[r2SCAN+rVV10//rev-vdW-DF2] the reaction H2* → 2 H* on Si-terminated IrSi(011) (axes b < a < c) precovered with 7.6 Si per nm², 1.57 nm² cell (remark: the same calculation in rev-vdW-DF2 missed its lab check on clean surfaces' barriers; the clean surface was searched harder than the layer; the clean surface's value is doubtful; it binds differently on the clean surface): energy of the transition state less that on the clean surface, both relative to the gas = -0.16 eV
[r2SCAN+rVV10] La2Si2O7 (amorphous), reaction La-O + CH3OH → La-OCH3 + H-O of one molecule with one La-O bond, at one 2.16 Å bond picked for a low transition state and for a low product, with the attacked La bonded to 6 O, and the leaving O to 3 La at angles of 127° and 138° to the bond (remark: barely checked against measurements; a learned potential made the glass; other bonds change too; probably about 0.2 eV too low, to judge by coupled cluster on molecules; the search is unsure in glasses with a metal; the attacked bond doesn't fully break; the starting state may be no true minimum): activation barrier (from the molecule's lowest state beside the bond) = 0.76 eV
[rev-vdW-DF2] the reaction Al(N(CH3)2)2* + ZrF4* → Al(N(CH3)2)2F* + ZrF3* on Al-terminated D023-ZrAl3(110): Zr-F distance in the transition state (breaking bond) = 2.49 Å, Al-F distance in the transition state (forming bond) = 2.29 Å, magnitude of the transition state's imaginary frequency (rigid slab) = 159 cm-1, net Bader charge on the adsorbate in the transition state = -1.89 e, zero-point correction to the forward barrier = -0.01 eV
[HSE06] orthorhombic YF3, Re-for-Y substitution (remark: this charge state isn't settled): distance from the Re atom to its nearest neighbour, F (charge +4) = 1.87 Å, displacement of the Re atom from the lattice site (charge +4) = 0.14 Å, distance from the Re atom to its nearest neighbour, F (charge +3) = 1.89 Å, displacement of the Re atom from the lattice site (charge +3) = 0.35 Å, distance from the Re atom to its nearest neighbour, F (charge +2) = 1.96 Å, displacement of the Re atom from the lattice site (charge +2) = 0.18 Å
[PBEsol at r2SCAN's lattice] rhombohedral perovskite AlLaO3, Sr-H pair (Sr_La–H_i), charge 0, C1 symmetry, local vibrational mode: the highest of 3, mainly a stretch of O-H (remark: rough, as the stretch pulls hard on its neighbours): harmonic wavenumber = 2968 cm-1
[rev-vdW-DF2//r2SCAN+rVV10] unmodified α-Al2O3(0001) surface, etch step CF4(g) → CF2 (on 1 O) + 2 F (each on 1 Al), with the surface's O-Al formed, and O-Al parted (CF4 breaking its C-F bond), 1.37 nm² cell (remark: not checked against measurements): adsorption energy before reaction (negative if bound) = -0.31 eV, reaction energy (from the separated reactants to the product) = -2.43 eV
[r2SCAN with HSE06 band edges] indium aluminum phosphide (InAlP2) in P-4m2, tetragonal, La-for-In substitution: only stable charge = 0.00 e
[r2SCAN] InAlP2 (P-4m2) doped with silicon to 6.8×10²⁰ cm⁻³ (6.25% of the indium sites), ordered alloy, periodic array of neutral dopants, at the undoped r2SCAN lattice, no spin-orbit coupling (remark: the same calculation in HSE06 missed its lab check): optical effective mass along c (undoped host with as many electrons in rigid bands) = 0.335 m_e, optical effective mass perpendicular to c (undoped host with as many electrons in rigid bands) = 0.499 m_e
[ωB97M-V/SMD//B3LYP-D4] the second transition state in the aqueous cleavage of the Hf-O bond of Hf(OH)3-OSi(OH)3 (a cluster model of a silicate of Hf) by HF2⁻, 3 further explicit waters, etchant at 1 mol/L, a path on which the metal first binds the new group; at this point: Hf-F forms: Hf-F Wiberg bond order (forming bond) = 0.12
[LAK ΔSCF on r2SCAN geometries] amorphous In-Ga-Zn-O (In:Ga:Zn = 1:3:2), O atom (neighbours Ga at 1.94 Å (which has 4 O), Zn at 1.98 Å (4 O), Ga at 1.99 Å (6 O); 2.19 Å from the defect) at an O vacancy (charge 0; the missing O was bonded to 3 Ga; nearest metals Ga at 1.6 Å, Ga at 2.5 Å, Zn at 2.6 Å, Ga at 2.6 Å and Ga at 3.3 Å) (remark: not checked against measurements; a learned potential made the glass): core-level O 1s binding-energy shift (relative to its element's mean in the defect-free film) = -0.12 eV
[HSE06-D3//r2SCAN+rVV10] CoCp(CO)2 adsorbed on a free monolayer of WSe2, coverage 0.66 per nm², intact (remark: not checked against measurements): adsorption energy (negative if bound) = -0.76 eV
[HISS] indium gallium zinc oxide (InGaZnO4) in P2/m, monoclinic, vacancy-H pair (V_In–H_i), with its cations ordered, on the In site with 6 O neighbours at a mean 2.19 Å, net spin 1 μB at charge -1 and 0 μB at charge -2: mass-weighted displacement ΔQ between the charge states (-1/-2) = 3.15 amu^½ Å, largest displacement of an atom between the charge states (-1/-2) = 0.21 Å
[transition-state theory on r2SCAN+rVV10 with PBEsol's prefactor] a single Al adatom at a B step (with a triangular microfacet) of Rh(111) (remark: this method missed its lab check on barriers; the slab's magnetism may be an artefact; the prefactor is assumed, and may be tenfold off): rate per path of descending the step by exchange (25 °C) = 1e+07 s⁻¹, rate per path of descending the step by exchange (100 °C) = 1.4e+08 s⁻¹, rate per path of descending the step by exchange (250 °C) = 2.6e+09 s⁻¹, rate per path of descending the step by exchange (400 °C) = 1.3e+10 s⁻¹
[DD-r2SCAN] cubic Y2O3 in Ia-3, Hf on Y's site next to N on O's site, in its lowest form at each charge (remark: its two charges lie on unlike sites or axes; not checked against measurements): transition level above valence band (0/-1) = 6.22 eV, pressure coefficient of the transition level's height above the valence band (0/-1) = 22 meV/GPa, pressure coefficient of the transition level's depth below the conduction band (0/-1) = 7 meV/GPa
[LAK on r2SCAN geometries] amorphous In-Ga-Zn-O (In:Ga:Zn = 3:2:1), O atom (bonded to 3 Ga; to 1 In and 2 Ga without the defect; 1.95 Å from the defect) at interstitial H (charge -1; as a hydroxyl; nearest metals Ga at 2.4 Å, Ga at 2.5 Å, In at 2.6 Å, In at 2.9 Å and Ga at 3.3 Å) (remark: such values missed their lab check; a learned potential made the glass; metals trap two of the electrons, and in HSE06 such forms are almost never as stable as charge +1): quadrupole coupling C_Q of ¹⁷O = 3.54 MHz
[ωB97X-D3(BJ)] WBr4···GeH3Br product complex formed by gas-phase abstraction from WBr5 by GeH3, triplet: W-Br distance (bond that the reaction breaks) = 2.72 Å, W-Br Mayer bond order (bond that the reaction breaks) = 0.40, Ge-Br distance (bond that the reaction forms) = 2.35 Å, Ge-Br Mayer bond order (bond that the reaction forms) = 0.85